Simulation summary

| Crystal | Symmetry | Case | Method | Remark | Defect formation enthalpy ΔH_f [eV] |
|---|---|---|---|---|---|
| ScTaFe3Pt3 | P-4m2 | neutral Fe-on-Pt antisite (next to 4 Fe, 4 Pt and 4 Sc), under -1% of biaxial strain in the (001) plane, 32-atom cell, from the pure elements | GGA-PBE | - | 1.7 |
| rocksalt titanium monocarbide | Fm-3m | V_{Ti}⁰ defect, Ti-rich case, periodic cell with 32 atoms | r²SCAN | - | 9.2 |
| WSSe | - | neutral S-on-Se antisite in a sheet, 36-atom cell, from the pure elements | rSCAN | doubtful: it includes the strain energy of another functional's geometry | -0.6 |
| rhombohedral barium titanium oxide | - | V_{O}⁰ defect, 35-atom supercell, referenced to the pure elements | GGA-PBEsol | - | 5.1 |
| HfTaNbC3 | I4mm | V_{Nb}⁰ defect, 30-atom supercell, referenced to the pure elements | GGA-PBE | - | 4.9 |
| MnP-type cobalt arsenide | - | Co_{As}⁰ defect, As-rich case, periodic cell with 32 atoms | GGA-PBE | - | 2.3 |
| TiPt3Si4 | Pm | V_{Pt}⁰ defect (site 1 of 3), 32-atom supercell, referenced to the pure elements | GGA-PBEsol | - | 2.1 |
| CuAu-ordered AlGaAs2 | P-4m2 | neutral Al-on-Ga antisite, 64-atom cell, from the pure elements | PET-OMAD-S (machine-learned potential) | - | -0.2 |